First-principles data

rVV10 run on Pb4H8N2S2 (space group C2/c), on the lattice of Sn4H8N2S2 finished: electron effective mass = 0.52 m_e